Simulation summary

[r2SCAN+rVV10] film of ZnS(110) [F4̄3m] on CsS(101) [Immm], fit 3: W_sep = 0.163 J/m2, shortest interatomic distance across the interface = 3.57 angstrom, interface dipole = 0.723 eV
[r2SCAN+rVV10] film of NaBr(100) [Fm3̄m] on BaHfN₂(001) [P4/nmm], fit 2: W_sep = 0.296 J/m2, shortest interatomic distance across the interface = 2.49 angstrom, interface dipole = 0.647 eV
[r2SCAN+rVV10] Ca(001) on MoC(10−10) (tungsten carbide structure): W_sep = 2.53 J/m2, work of adhesion W_ad (at most 2γ_metal) = 1.10 J/m2, Young's contact angle = 0 deg, interlayer distance at the interface = 1.99 angstrom
[r2SCAN+rVV10] Os(0001) on NbN(110) (rock salt structure): W_sep = 4.48 J/m2, work of adhesion W_ad (at most 2γ_metal) = 4.48 J/m2, Young's contact angle = 76.7 deg, interlayer distance at the interface = 2.13 angstrom
[r2SCAN+rVV10] film of TaSi₂(101̄0) [P6₄22] on ZnF₂(110) [P4₂/mnm] (remark: this method failed a lab check: work of separation): W_sep = 1.39 J/m2
[r2SCAN+rVV10] Ir(001) on Ga2O3(010) (β-gallia structure) (remark: this method failed a lab check: a work of adhesion's change between two substrates): W_sep = 2.48 J/m2, work of adhesion W_ad (at most 2γ_metal) = 2.48 J/m2, Young's contact angle = 108 deg
[r2SCAN+rVV10] film of NaCl(100) [Fm3̄m] on Sr₂NI(112̄0) [R3̄m], fit 2: W_sep = 0.373 J/m2, shortest interatomic distance across the interface = 2.48 angstrom, interface dipole = 0.191 eV
[r2SCAN+rVV10] R-3m PdCoO2(0001) on P63/mmc ZrNi3(0001): W_sep = 4.73 J/m2, shortest interatomic distance across the interface = 2.38 angstrom, work function of PdCoO₂ minus that of ZrNi₃ = -0.411 eV
[r2SCAN+rVV10] film of YCu₅(101̄0) [P6/mmm] on AlGaN₂(100) [Pmc2₁] [wurtzite (11-20)], fit 4 (remark: this method failed a lab check: work of separation): W_sep = 2.37 J/m2
[r2SCAN+rVV10] film of ScS(100) [Fm3̄m] on GaSb(100) [F4̄3m], fit 2 (remark: this method failed a lab check: work of separation): W_sep = 0.889 J/m2
[r2SCAN+rVV10] film of Co₂MnSi(111) [Fm3̄m] on HgF₂(111) [Fm3̄m] (remark: this method failed a lab check: work of separation): W_sep = 2.37 J/m2
[r2SCAN+rVV10] film of PbF₂(111) [Fm3̄m] on InP(111)B [F4̄3m], fit 2: W_sep = 0.497 J/m2, shortest interatomic distance across the interface = 2.26 angstrom, interface dipole = -0.445 eV
[r2SCAN+rVV10] film of NaCl(100) [Fm3̄m] on HfO₂(111) [P2₁/c]: W_sep = 0.517 J/m2, shortest interatomic distance across the interface = 2.21 angstrom, interface dipole = -1.12 eV
[r2SCAN+rVV10] P-4m2 InGaSb2(001) [zincblende (100)] on P4mm BaTiO3(100): W_sep = 0.710 J/m2, shortest interatomic distance across the interface = 2.24 angstrom, interface dipole = 0.278 eV
[r2SCAN+rVV10] film of Nb₃Si₂(110) [P4/mbm] on CaO(100) [Fm3̄m], fit 2 (remark: this method failed a lab check: work of separation): W_sep = 1.35 J/m2
[r2SCAN+rVV10] film of CaF₂(110) [Fm3̄m] on GdTaO₄(010) [P2/c], fit 2: W_sep = 0.808 J/m2, shortest interatomic distance across the interface = 2.18 angstrom, interface dipole = -1.43 eV